First-principles data

AgAsO3 (R-3) was studied in HSE, where its formation energy per atom equals -0.94 eV atom⁻¹.
Within HSE, SnSi2Ge3N8 (Pm) is found to have a formation energy per atom of -0.33 eV atom⁻¹.
Within PET-OMat-S (machine-learned potential), MoGa2Al (I4/mmm) is found to have a formation energy per atom of -0.11 eV atom⁻¹.
Within HSE, Ta3CuAl2 (Pm) (remark: doubtful: it includes the strain energy of another functional's geometry) is found to have a formation energy per atom of -0.06 eV atom⁻¹.